Simulation summary

When a surface O atom (bonded to H, Ga and In; 0.3 Å below the surface's top heavy atom; one of 2 alike) of non-crystalline InGaZnO4 carrying 6.9 OH per nm² of surface is calculated with PBEsol ΔSCF on r2SCAN+rVV10 geometries (remark: its lab check passed, but had no case like this; one small patch, and a learned potential made the glass; the surface is metastable, as it has a lower form), the core-level O 1s binding energy (from the vacuum level, calibrated to one measured line) is 537.14 eV and the core-level O 1s binding-energy shift (relative to the substrate's own line) is 2.49 eV.
We ran PBEsol + transition-state theory with r2SCAN vibrations on the Al adatom on Al-terminated D513 Cu2Al3(0001) (terminating atoms displaced, lowest energy found at the periodicity of the truncated bulk) (remark: the same calculation in r2SCAN missed its lab check on pure metals' adatoms; this form of the face wouldn't be stable in equilibrium) and found that its log10 of the defect's own diffusion coefficient in cm²/s at 300 °C is -8.0.
When one Pt atom filling a single Si vacancy 2.5 Å beneath the Ni/Si-terminated (111) facet of NiSi (b < a < c setting) is calculated with r2SCAN+rVV10 on rescaled rev-vdW-DF2 geometries (remark: the same calculation in rev-vdW-DF2 missed its lab check on pure metals), the substitution energy (Pt taken from solid Pt, Si returned to solid Si) is 1.12 eV and the segregation energy (from the like site 4.9 Å deep, negative if this site is favored) is -0.37 eV.
We ran r²SCAN on an In atom (bonded to 5 O; 3.12 Å from the defect) at interstitial H (charge -1; as a hydroxyl; nearest metals Ga at 2.4 Å, Ga at 2.5 Å, In at 2.6 Å, Zn at 3.0 Å and In at 3.1 Å) in non-crystalline In–Ga–Zn oxide with [In]:[Ga]:[Zn] = 5:1:3 (remark: not checked against measurements; a learned potential made the glass; it may ionize in a larger cell; metals trap two of the electrons, and in HSE06 such forms are almost never as stable as charge +1; includes a lasting rearrangement of the glass; without the cell's charged background, about 0.2 eV higher per unit of positive charge; with the core hole its sign may differ) and found that its initial-state In 1s binding-energy shift (relative to its element's mean in the defect-free film) is 0.22 eV and its initial-state In 1s binding-energy shift (relative to the same atom without the defect) is 0.06 eV.
When the splitting of a free POI2 molecule into neutral PI2 and O fragments is calculated with CCSD(T)//ωB97X-D3(BJ) (remark: not checked against measurements), the bond dissociation energy at 0 K is 4.81 eV.
When the gas-phase reaction InMe2(iPr) → InMe2 + iPr is calculated with ωB97M-V//PBE0-D3(BJ) (remark: not checked against measurements), the bond dissociation enthalpy at 298 K is 225.9 kJ/mol, the Gibbs energy of reaction at 298 K and 1 bar is 174 kJ/mol, the Gibbs energy of reaction at 500 K and 1 bar is 138 kJ/mol and the Gibbs energy of reaction at 700 K and 1 bar is 102 kJ/mol.
We ran LAK on r2SCAN geometries on GaN in the P63mc structure containing 9.2×10²⁰ oxygen impurities per cubic centimeter on 2.08% of the nitrogen lattice positions (periodically doped with neutral impurities, r2SCAN cell parameters from before doping, excluding SOC) (remark: not checked against measurements) and found that its Fermi level above the conduction band edge is 1.095 eV.
We ran r2SCAN+rVV10 on aminated monoclinic HfO2(001) (3.8 bridging NH2/nm², 3.8 bridging OH/nm²) after adsorption of 1.9 HCl/nm² (surface area of 1.05 nm² per cell) (remark: a rebuilt layer, which a real surface needn't reach; from a provisional projection; the starting surface has a lower form) and found that its mean ICOHP of the intact back bonds to Hf before the modification (surface N bonded to 1 H of the added atoms) is -4.45 eV and its mean ICOHP of the intact back bonds to Hf after the modification (surface N bonded to 1 H of the added atoms) is -3.26 eV.
We ran r2SCAN+rVV10 on Cl/Cu(110) with 5.6 Cl atoms nm⁻² adsorbed on the originally clean surface (surface area of 0.72 nm² per cell) and found that its mean Bader charge before the modification (surface Cu bonded to 1 Cl of the added atoms) is 0.00 e, its mean Bader charge after the modification (surface Cu bonded to 1 Cl of the added atoms) is 0.23 e, its mean length of the intact back bonds to Cu before the modification (surface Cu bonded to 1 Cl of the added atoms) is 2.474 Å and its mean length of the intact back bonds to Cu after the modification (surface Cu bonded to 1 Cl of the added atoms) is 2.507 Å.
When chlorine interstitial defect in a-In-Zn-O, In/Zn = 1/2 (site-averaged, Fermi level at the conduction band minimum (n-type limit), ½Cl2 reference) is calculated with HSE06 (relaxed in HSE06) (remark: a learned potential made the glass; not checked against measurements), the formation energy (charge -1) is -0.58 eV.
When a Br atom (bonded to H, and to Ir of the surface) of intact adsorbed HBr on adsorbate-free Ir(111) (coverage 0.98 × 10¹⁴ cm⁻²) is calculated with r2SCAN ΔSCF on r2SCAN+rVV10 geometries (remark: not checked against measurements; at best metastable, as a reacted form is lower), the core-level Br 3d5/2 binding-energy shift (relative to Br bonded to H in gaseous HBr, after adding the adsorbate-free surface's work function) is -1.33 eV, the initial-state part of the Br 3d5/2 shift (relative to Br bonded to H in gaseous HBr, after adding the adsorbate-free surface's work function) is 2.11 eV and the final-state (screening) part of the Br 3d5/2 shift (relative to Br bonded to H in gaseous HBr, after adding the adsorbate-free surface's work function) is -3.44 eV.
When Cu on the Y site (CuY) in cubic Y2O3 (Ia-3) (Wyckoff 8a site with 6 O neighbours, mean distance 2.28 Å, under the most favourable growth conditions, Δμ_Cu = -0.48 eV and Δμ_Y = -8.04 eV relative to the elemental phases) is calculated with r2SCAN with HSE06 band edges (remark: not checked against measurements), the formation energy with Fermi level at valence band top (charge +2) is 0.70 eV, the formation energy with Fermi level at valence band top (charge +1) is 1.25 eV, the formation energy with Fermi level at valence band top (charge 0) is 2.16 eV, the formation energy with Fermi level at valence band top (charge -1) is 4.33 eV, the formation energy with Fermi level at valence band top (charge -2) is 7.67 eV and the formation energy with Fermi level at valence band top (charge -3) is 13.77 eV.
When the HF pathway for Si–N cleavage of the SiO_xN_y model cluster Si(NHSiH3)(OSiH3)(OH)-NHSiH3 in water (3 additional explicit water molecules, 1 M etchant, associative mechanism) is calculated with ωB97M-V/C-PCM//B3LYP-D4 (remark: this method missed its lab check; the change with temperature is unreliable; ωB97M-V's Si-N barriers are far below those from measured etch rates), the log10 of the Eyring rate per bond in s⁻¹ (80 °C, 1 mol/L of etchant) is 3.0.
We ran GGA-PBEsol on diffusion of the P_N-V_N complex in delta-TiN (path: the lowest for long-range travel) (remark: a rival form or path lies close; not checked against measurements) and found that its migration volume (positive if pressure raises the barrier) is 6.4 Å³, its slope of the migration barrier with tensile biaxial strain in the (001) plane (minimum over orientations) is -287 meV/%, its slope of the migration barrier with tensile biaxial strain in the (001) plane (maximum over orientations) is -143 meV/%, its slope of the migration barrier with tensile strain under uniaxial stress along [100] (minimum over orientations) is -119 meV/% and its slope of the migration barrier with tensile strain under uniaxial stress along [100] (maximum over orientations) is 0 meV/%.
We ran B2GP-PLYP-D3(BJ)//ωB97X-D3(BJ) on gaseous SnFI2 (name: fluorodiiodotin) (remark: not checked against measurements; probably a little low, as the bonds to iodine come out too short) and found that its vertical electron affinity is 3.21 eV and its anion vertical detachment energy is 4.11 eV.
When B on C's site at the Lomer edge dislocation in C (Fd-3m) (Burgers vector 1/2⟨110⟩, line along ⟨110⟩, glide plane (001), core structure: 5/7 ring, one defect per 10.1 Å of line) is calculated with dielectric-dependent r2SCAN hybrid on r2SCAN geometries (remark: the same calculation in r2SCAN missed its lab check in Si; the crystal between the cell's cores is strongly sheared), the binding energy to the dislocation (positive if they attract, charge -1) is 1.64 eV.